Calculated properties

We ran r2SCAN on rhombohedral C3OSe4Y8 [R-3m] and found that its average partial charge on yttrium by Bader partitioning is 1.81 e, its average partial charge on carbon by Bader partitioning is -2.35 e, its average partial charge on oxygen by Bader partitioning is -1.56 e and its average partial charge on selenium by Bader partitioning is -1.46 e.
When monoclinic AcAsO4 [P21/c] is calculated with r2SCAN, the V/N is 14.9 A^3/atom.